## aqueous cleavage of the Si-N bond of Si(NHSiH3)3-NH2 (a cluster model of silicon nitride) by H2O2 (keeping its O-O bond), associative pathway, 3 additional explicit waters, etchant concentration 1 mol/L
PBE0-D3(BJ)/SMD//B3LYP-D4 results
remark: this method missed its lab check
Gibbs energy of the reactant complex relative to the separated reactants (25 °C): 14.8 kJ/mol
Gibbs energy of the first transition state relative to the separated reactants (Si-O forms, 25 °C): 54.1 kJ/mol
Gibbs energy of the intermediate relative to the separated reactants (adduct, 25 °C): 13.2 kJ/mol
Gibbs energy of the second transition state relative to the separated reactants (Si-N breaks, 25 °C): 24.1 kJ/mol
Gibbs energy of the product complex relative to the separated reactants (25 °C): -22.9 kJ/mol